First-principles data

famatinite Cu3SbS4 (I-42m), -0.5% uniaxial strain along [001] by PET-OMAD-S (machine-learned potential) -> E(ε) − E(0) 0.047 meV per atom, uniaxial stress (tension positive) -0.161 GPa
NiAg9Ta2 (P4/mmm) by EAM (force field) -> lowest zone-center optical phonon frequency (negative if imaginary) 53.24 cm⁻¹
Ta2PbO6 (Pmma) by MACE-MPA-0 (machine-learned potential) -> atomic volume 14.5 Å³ per atom
Ge8S3Se4Te (P4/mmm) by r²SCAN -> E_f -0.09 eV/atom
Pt5NiRh4 (P3m1) by PET-OMat-S (machine-learned potential) -> atomic volume 14.7 Å³ per atom
Al3Mn (P42/mnm), +1.6% biaxial strain in the (001) plane, other dimensions held by PBEsol+SOC -> density of electronic states g(E) within roughly 0.4 eV on either side of the Fermi level 0.384 states/eV per atom, largest local spin magnetic moment μ_spin 0.992 Bohr magnetons, maximum absolute local orbital moment 0.015 Bohr magnetons
C8H8N2O2 (C2/c), at 1.5 GPa by rVV10 (remark: doubtful) -> harmonic mean of the directional hole effective masses 3.112 m_0
GaBiCa2S5 (Cmc21), at 6 GPa by GGA-PBEsol -> computed lowest direct bandgap 1.736 eV
PtHfS2Se2 (Cm) by r²SCAN+rVV10 -> lowest zone-center optical phonon frequency (negative if imaginary) 62.55 cm⁻¹
C2H3AgClN (P21/m) by rev-vdW-DF2 -> E_f -0.06 eV/atom
GaTlSSe (P63mc) by vdW-DF-cx (remark: doubtful: the gap is so narrow that the bands may be crossed or inverted) -> computed lowest direct bandgap 0.139 eV
TaCs2Br4I2 (I4/mmm) by r²SCAN-L (remark: doubtful: a missing or small moment may come from starting with too little spin, or none) -> density of electronic states g(E) within roughly 0.2 eV on either side of the Fermi level 1.126 states/eV per atom
Pb4S2SeTe (R-3m), R-3m order with 20% unlike pairs by HSE (remark: doubtful: it includes the strain energy of another functional's geometry) -> energy relative to the R-3m ordering with 40% unlike pairs -0.474 meV per atom
InPd2Pr (Fm-3m) by GGA-PBEsol -> E_f -0.66 eV/atom
IrFeO4 (I41md) by HSE -> largest local spin magnetic moment μ_spin 1.808 Bohr magnetons
PbLa2CaO6 (R-3) by N12 -> computed lowest direct bandgap 3.023 eV
CoCaSr2S6 (P21/c) by HSE (remark: doubtful: the run may have ended in a false, metastable or unconverged electronic or spin state) -> largest local spin magnetic moment μ_spin 0.212 Bohr magnetons
Mg4ZnS5 (R3m), -0.75% uniaxial strain along [11-20] by HSE -> computed bandgap energy 3.89 eV
SnAg2SrS3Se (P2) by SevenNet-0 (machine-learned potential) -> E_f -0.72 eV/atom
BaHfAsPO8 (Cm), +2.4% biaxial strain in the (100) plane by GGA-PBEsol (remark: doubtful: two programs disagree under PBEsol) -> E(ε) − E(0) 7.488 meV per atom
AgCo3Al (R3m) by BEEF-vdW -> computed bandgap energy 0.00 eV
Ag2CaBaAs2 (P-3m1), +0.75% uniaxial strain along [11-20] by evGW0@r²SCAN -> computed lowest direct bandgap 0.298 eV
Mn2BaGe2 (I4/mmm), spins alternating (001) planes by vdW-DF2 -> atomic volume 23.2 Å³ per atom
ZnCdMg2Te4 (Cm), -0.5% uniaxial strain along [001] by HSE -> me* 0.16 m_0
VNiO4 (P2/c), at 1.5 GPa by r²SCAN -> a 4.298 angstrom, unit-cell edge length b 5.362 angstrom, length of lattice vector c 4.784 angstrom, mass density 5.232 g/cm^3, mean NN distance 1.823 angstrom, shortest center-to-vertex distance in the O coordination polyhedron 1.779 angstrom
CdCsN3O6 (R3) by HSE06@PBE -> computed bandgap energy 4.12 eV
CdLaPO (R-3m) by MACE-MPA-0 (machine-learned potential) -> VRH shear modulus G 40.24 GPa, E_VRH 105.6 GPa, elastic stiffness coefficient c11 141.2 GPa, elastic stiffness coefficient c12 70.90 GPa, elastic stiffness coefficient c13 64.90 GPa, elastic stiffness coefficient c33 159.3 GPa
AgAuCl5 (C2/m) by vdW-DF-cx (remark: doubtful: it relaxed to a cell whose proportions differ from the given one's by over 8%) -> atomic volume 26.7 Å³ per atom
In3Cu2Sb2 (C2/m) by HSE12 -> atomic volume 22.3 Å³ per atom
TaTiO4 (Cmc21) by HSE -> largest local spin magnetic moment μ_spin 0.905 Bohr magnetons
CoYGe (P63/mmc) by MACE-MPA-0 (machine-learned potential) -> elastic stiffness coefficient c44 59.93 GPa, polycrystalline Poisson's ratio ν (Hill average) 0.298, longitudinal wave speed cL in a polycrystal 4.674 km/s, vt (polycrystal) 2.505 km/s, Debye temperature derived from elastic moduli 316.1 K
NiY5Se4 (I4/m), +1.6% biaxial strain in the (001) plane by PBEsol+DMFT -> largest persistent d-electron local moment in the paramagnet 0.052 Bohr magnetons, highest instantaneous on-site magnetic moment of the d electrons 1.033 Bohr magnetons, effective mass enhancement 1.021